Computed values

| crystal | space group | method | magnetization M [Bohr magnetons per atom] | lab value |
|---|---|---|---|---|
| Sr2TiSnO6 | P21/c | r2SCAN | 0.00 | - |
| CsFeF3 | I4/mcm | r2SCAN+U | 0.00 | CsFeF3 (6H, P63/mmc): saturation moment per atom = 0.28 μB |